First-principles data

CaMg₃Si₄O₁₂ in C2, no. 5 | r2SCAN | vibrational free energy (50 K): 91 meV/atom | vibrational free energy (100 K): 90 meV/atom | vibrational free energy (200 K): 85 meV/atom | vibrational free energy (298 K): 73 meV/atom | vibrational free energy (600 K): 8 meV/atom | vibrational free energy (1000 K): -132 meV/atom
Ag(C₄H₄N₂)(NO₂) in C2/c, no. 15 | r²SCAN+rVV10 | vibrational free energy (50 K): 174 meV/atom | vibrational free energy (100 K): 171 meV/atom | vibrational free energy (200 K): 162 meV/atom | vibrational free energy (298 K): 148 meV/atom | vibrational free energy (600 K): 82 meV/atom | vibrational free energy (1000 K): -45 meV/atom
Ag₂HgGeTe₃S in Cm, no. 8 | r²SCAN+rVV10 | vibrational free energy (50 K): 20 meV/atom | vibrational free energy (100 K): 11 meV/atom | vibrational free energy (200 K): -21 meV/atom | vibrational free energy (298 K): -64 meV/atom | vibrational free energy (600 K): -240 meV/atom | vibrational free energy (1000 K): -533 meV/atom
MgZn₃F₈ in Cm, no. 8 | r2SCAN | vibrational free energy (50 K): 49 meV/atom | vibrational free energy (100 K): 46 meV/atom | vibrational free energy (200 K): 33 meV/atom | vibrational free energy (298 K): 11 meV/atom | vibrational free energy (600 K): -96 meV/atom | vibrational free energy (1000 K): -295 meV/atom
beryllium metaphosphate in P2₁/c, no. 14 | r2SCAN | vibrational free energy (50 K): 109 meV/atom | vibrational free energy (100 K): 108 meV/atom | vibrational free energy (200 K): 102 meV/atom | vibrational free energy (298 K): 91 meV/atom | vibrational free energy (600 K): 30 meV/atom | vibrational free energy (1000 K): -100 meV/atom
MgTiNi₂Bi₂ in I4̄2d, no. 122 | r2SCAN | vibrational free energy (50 K): 31 meV/atom | vibrational free energy (100 K): 27 meV/atom | vibrational free energy (200 K): 8 meV/atom | vibrational free energy (298 K): -21 meV/atom | vibrational free energy (600 K): -155 meV/atom | vibrational free energy (1000 K): -391 meV/atom
La3ScS6 in Pnnm | r2SCAN | vibrational free energy (50 K): 34 meV/atom | vibrational free energy (100 K): 31 meV/atom | vibrational free energy (200 K): 14 meV/atom | vibrational free energy (298 K): -14 meV/atom | vibrational free energy (600 K): -141 meV/atom | vibrational free energy (1000 K): -368 meV/atom
SnSe2 in R-3m | r²SCAN+rVV10 | vibrational free energy (50 K): 25 meV/atom | vibrational free energy (100 K): 19 meV/atom | vibrational free energy (200 K): -4 meV/atom | vibrational free energy (298 K): -39 meV/atom | vibrational free energy (600 K): -189 meV/atom | vibrational free energy (1000 K): -447 meV/atom
Cs₃NaCr₂O₈ in P3̄m1, no. 164 | r2SCAN | vibrational free energy (50 K): 59 meV/atom | vibrational free energy (100 K): 54 meV/atom | vibrational free energy (200 K): 35 meV/atom | vibrational free energy (298 K): 7 meV/atom | vibrational free energy (600 K): -114 meV/atom | vibrational free energy (1000 K): -330 meV/atom
BPSe₄ in I222, no. 23 | r²SCAN+rVV10 | vibrational free energy (50 K): 46 meV/atom | vibrational free energy (100 K): 41 meV/atom | vibrational free energy (200 K): 22 meV/atom | vibrational free energy (298 K): -7 meV/atom | vibrational free energy (600 K): -133 meV/atom | vibrational free energy (1000 K): -358 meV/atom
mu-Nb₇Co₆ | r2SCAN | vibrational free energy (50 K): 33 meV/atom | vibrational free energy (100 K): 31 meV/atom | vibrational free energy (200 K): 15 meV/atom | vibrational free energy (298 K): -12 meV/atom | vibrational free energy (600 K): -137 meV/atom | vibrational free energy (1000 K): -362 meV/atom
Ta₂AlC MAX phase | r2SCAN | vibrational free energy (50 K): 57 meV/atom | vibrational free energy (100 K): 55 meV/atom | vibrational free energy (200 K): 43 meV/atom | vibrational free energy (298 K): 22 meV/atom | vibrational free energy (600 K): -78 meV/atom | vibrational free energy (1000 K): -267 meV/atom
tetragonal spinel copper chromite | r²SCAN+U | vibrational free energy (50 K): 72 meV/atom | vibrational free energy (100 K): 71 meV/atom | vibrational free energy (200 K): 64 meV/atom | vibrational free energy (298 K): 50 meV/atom | vibrational free energy (600 K): -26 meV/atom | vibrational free energy (1000 K): -183 meV/atom
WAl₄ in Cm, no. 8 | r2SCAN | vibrational free energy (50 K): 46 meV/atom | vibrational free energy (100 K): 44 meV/atom | vibrational free energy (200 K): 32 meV/atom | vibrational free energy (298 K): 11 meV/atom | vibrational free energy (600 K): -94 meV/atom | vibrational free energy (1000 K): -291 meV/atom
K₂AgP in Cmcm, no. 63 | r²SCAN+rVV10 | vibrational free energy (50 K): 24 meV/atom | vibrational free energy (100 K): 18 meV/atom | vibrational free energy (200 K): -7 meV/atom | vibrational free energy (298 K): -44 meV/atom | vibrational free energy (600 K): -199 meV/atom | vibrational free energy (1000 K): -465 meV/atom
monazite lanthanum chromate(V) | r²SCAN+U | vibrational free energy (50 K): 67 meV/atom | vibrational free energy (100 K): 65 meV/atom | vibrational free energy (200 K): 53 meV/atom | vibrational free energy (298 K): 34 meV/atom | vibrational free energy (600 K): -59 meV/atom | vibrational free energy (1000 K): -239 meV/atom
KGa₃ in I4̄m2, no. 119 | r2SCAN | vibrational free energy (50 K): 23 meV/atom | vibrational free energy (100 K): 18 meV/atom | vibrational free energy (200 K): -7 meV/atom | vibrational free energy (298 K): -43 meV/atom | vibrational free energy (600 K): -198 meV/atom | vibrational free energy (1000 K): -463 meV/atom
BaB₅O₇F₃ in Cmc2₁, no. 36 | r2SCAN | vibrational free energy (50 K): 113 meV/atom | vibrational free energy (100 K): 111 meV/atom | vibrational free energy (200 K): 104 meV/atom | vibrational free energy (298 K): 92 meV/atom | vibrational free energy (600 K): 27 meV/atom | vibrational free energy (1000 K): -107 meV/atom
BiNbO4 in C2/c | r2SCAN | vibrational free energy (50 K): 59 meV/atom | vibrational free energy (100 K): 57 meV/atom | vibrational free energy (200 K): 44 meV/atom | vibrational free energy (298 K): 24 meV/atom | vibrational free energy (600 K): -76 meV/atom | vibrational free energy (1000 K): -264 meV/atom
Na₂GdCl₅ in Pnma, no. 62 | r2SCAN | vibrational free energy (50 K): 24 meV/atom | vibrational free energy (100 K): 19 meV/atom | vibrational free energy (200 K): -5 meV/atom | vibrational free energy (298 K): -41 meV/atom | vibrational free energy (600 K): -193 meV/atom | vibrational free energy (1000 K): -455 meV/atom
BaYCuS3 in Cmcm | r2SCAN | vibrational free energy (50 K): 32 meV/atom | vibrational free energy (100 K): 28 meV/atom | vibrational free energy (200 K): 8 meV/atom | vibrational free energy (298 K): -22 meV/atom | vibrational free energy (600 K): -156 meV/atom | vibrational free energy (1000 K): -393 meV/atom
PdGaF₆ in P1̄, no. 2 | r2SCAN | vibrational free energy (50 K): 55 meV/atom | vibrational free energy (100 K): 53 meV/atom | vibrational free energy (200 K): 42 meV/atom | vibrational free energy (298 K): 23 meV/atom | vibrational free energy (600 K): -74 meV/atom | vibrational free energy (1000 K): -259 meV/atom
Zn2SnSe4 in I-42m | r²SCAN+rVV10 | vibrational free energy (50 K): 27 meV/atom | vibrational free energy (100 K): 21 meV/atom | vibrational free energy (200 K): -1 meV/atom | vibrational free energy (298 K): -35 meV/atom | vibrational free energy (600 K): -183 meV/atom | vibrational free energy (1000 K): -437 meV/atom
Cs2Al2Sb2O7 in P-3m1 | r2SCAN | vibrational free energy (50 K): 64 meV/atom | vibrational free energy (100 K): 60 meV/atom | vibrational free energy (200 K): 46 meV/atom | vibrational free energy (298 K): 24 meV/atom | vibrational free energy (600 K): -81 meV/atom | vibrational free energy (1000 K): -274 meV/atom
K₃TaS₄ in Pnma, no. 62 | r²SCAN+rVV10 | vibrational free energy (50 K): 30 meV/atom | vibrational free energy (100 K): 25 meV/atom | vibrational free energy (200 K): 2 meV/atom | vibrational free energy (298 K): -32 meV/atom | vibrational free energy (600 K): -178 meV/atom | vibrational free energy (1000 K): -430 meV/atom
SnB₄S₇ in Pmn2₁, no. 31 | r2SCAN | vibrational free energy (50 K): 71 meV/atom | vibrational free energy (100 K): 70 meV/atom | vibrational free energy (200 K): 61 meV/atom | vibrational free energy (298 K): 46 meV/atom | vibrational free energy (600 K): -37 meV/atom | vibrational free energy (1000 K): -201 meV/atom
Cs₂PdH₄ in P4₂/mnm, no. 136 | r²SCAN+rVV10 | vibrational free energy (50 K): 110 meV/atom | vibrational free energy (100 K): 105 meV/atom | vibrational free energy (200 K): 86 meV/atom | vibrational free energy (298 K): 61 meV/atom | vibrational free energy (600 K): -44 meV/atom | vibrational free energy (1000 K): -230 meV/atom
KAlTe₂ in I4/mcm, no. 140 | r²SCAN+rVV10 | vibrational free energy (50 K): 25 meV/atom | vibrational free energy (100 K): 19 meV/atom | vibrational free energy (200 K): -7 meV/atom | vibrational free energy (298 K): -43 meV/atom | vibrational free energy (600 K): -199 meV/atom | vibrational free energy (1000 K): -464 meV/atom
TeO3 in P6322 | r2SCAN | vibrational free energy (50 K): 78 meV/atom | vibrational free energy (100 K): 77 meV/atom | vibrational free energy (200 K): 71 meV/atom | vibrational free energy (298 K): 58 meV/atom | vibrational free energy (600 K): -14 meV/atom | vibrational free energy (1000 K): -163 meV/atom
DyCrTeO₆ in P3̄1c, no. 163 | r²SCAN+U | vibrational free energy (50 K): 73 meV/atom | vibrational free energy (100 K): 72 meV/atom | vibrational free energy (200 K): 64 meV/atom | vibrational free energy (298 K): 50 meV/atom | vibrational free energy (600 K): -29 meV/atom | vibrational free energy (1000 K): -188 meV/atom
MnP₂O₇ in P2₁, no. 4 | r²SCAN+U | vibrational free energy (50 K): 99 meV/atom | vibrational free energy (100 K): 99 meV/atom | vibrational free energy (200 K): 93 meV/atom | vibrational free energy (298 K): 82 meV/atom | vibrational free energy (600 K): 18 meV/atom | vibrational free energy (1000 K): -117 meV/atom
PdAu₁₅ in P6̄m2, no. 187 | r2SCAN | vibrational free energy (50 K): 14 meV/atom | vibrational free energy (100 K): 5 meV/atom | vibrational free energy (200 K): -29 meV/atom | vibrational free energy (298 K): -74 meV/atom | vibrational free energy (600 K): -258 meV/atom | vibrational free energy (1000 K): -563 meV/atom